r²SCAN gives AuCd$_{2}$SbTe$_{5}$ (P3m1, trigonal) a density of states within about 0.4 eV of the Fermi level of 0.424 states/eV per atom. r2SCAN+D3(BJ) gives Br$_{\mathrm{S}}$ (site 3 of 4) in Mo$_{3}$S$_{8}$Ta (P$\bar{6}$m2, hexagonal) (substitution level 1/24) a density of states within about 0.4 eV of the Fermi level of 0.306 states/eV per atom.